When the Si–a-Y0.8Pr0.2O1.5 interface is calculated with r2SCAN with hybrid band edges (remark: a learned potential made the glass; this method failed its lab check; 4f levels left out), the electron barrier height is 1.777 eV and the hole barrier height is 2.537 eV. When the Sc2Si2O7(111)–Cr(110) interface is calculated with r2SCAN+rVV10 with HSE06 band edges (remark: the interface didn't stay intact), the barrier height ΦBn is 1.83 eV.